First-principles data

| formula | symmetry | case | functional | remark | result |
|---|---|---|---|---|---|
| Hf3S2Se2Te2 | - | two-dimensional crystal | PBEsol | - | D(E) averaged from about 0.4 eV below to about 0.4 eV above EF 0.156 states/eV per atom |
| Si2CGe | P3m1 | N substituting for C, 1 in 9 | r2SCAN | doubtful: it includes the strain energy of another functional's geometry | ΔE_sub 0.18 eV |
| InGa2AlP4 | Amm2 | neutral phosphorus-on-indium antisite defect, 32-atom cell | HSE06 | - | calculated largest gap near EF 1.039 eV; calculated HOMO-LUMO gap 0.533 eV |
| HfTiN(100) | Cmmm | 7.0 Å film | PBE | - | D(E) averaged from about 0.2 eV below to about 0.2 eV above EF 0.755 states/eV per atom |
| Ni2AlAs(010) | Pmc21 | 17.0 Å film | optB88-vdW | doubtful: it includes the strain energy of another functional's geometry | surface energy per unit area 1.17 J/m2 |
| In3GaAl2N6 | Cm | - | PET-OMAD-S (machine-learned potential) | - | formation enthalpy -0.51 eV atom⁻¹ |
| silicon(111) | - | 9.5 Å film, hydrogen-capped | PBE | - | surface energy referenced to the bulk and molecular H2 0.109 J/m2 |
| Mg2PBr | R3m | (11-20) surface, 16.9 Å film | PET-OMAD-S (machine-learned potential) | - | surface energy per unit area 0.38 J/m2 |